r2SCAN with spin-orbit coupling, self-consistent gives Co2FeIr2 in P63/mmc, hexagonal a self-consistent anisotropy constant K in r2SCAN of 3.28 MJ/m³ and a self-consistent anisotropy energy per magnetic atom in r2SCAN of 0.431 meV.
r2SCAN with spin-orbit coupling, self-consistent gives CaMn4O5 in R-3m, rhombohedral a self-consistent anisotropy constant K in r2SCAN of -1.52 MJ/m³ and a self-consistent anisotropy energy per magnetic atom in r2SCAN of -0.271 meV.
r2SCAN with spin-orbit coupling, self-consistent predicts that Bi3Mn4Sb in P-6m2, hexagonal has a self-consistent anisotropy constant K in r2SCAN of 2.40 MJ/m³ and a self-consistent anisotropy energy per magnetic atom in r2SCAN of 0.708 meV.
r2SCAN with spin-orbit coupling, self-consistent predicts that CoNbP in Pnma, orthorhombic has a self-consistent anisotropy constant K in r2SCAN of 0.50 MJ/m³ and a self-consistent anisotropy energy per magnetic atom in r2SCAN of 0.118 meV.
r2SCAN with spin-orbit coupling, self-consistent predicts that Co2Y in P63/mmc, hexagonal has a self-consistent anisotropy constant K in r2SCAN of 0.25 MJ/m³ and a self-consistent anisotropy energy per magnetic atom in r2SCAN of 0.036 meV.
r2SCAN with spin-orbit coupling, self-consistent predicts that Ruddlesden-Popper Fe2O6Sr3 in I4/mmm, tetragonal has a self-consistent anisotropy constant K in r2SCAN of -0.38 MJ/m³ and a self-consistent anisotropy energy per magnetic atom in r2SCAN of -0.182 meV.
r2SCAN with spin-orbit coupling, self-consistent gives CaCl4Mn2Te in P-3m1, trigonal a self-consistent anisotropy constant K in r2SCAN of -0.13 MJ/m³ and a self-consistent anisotropy energy per magnetic atom in r2SCAN of -0.095 meV.
r2SCAN with spin-orbit coupling, self-consistent predicts that Rb2MnBr6 in Fm-3m has a self-consistent anisotropy constant K in r2SCAN of -0.13 MJ/m³ and a self-consistent anisotropy energy per magnetic atom in r2SCAN of -0.228 meV.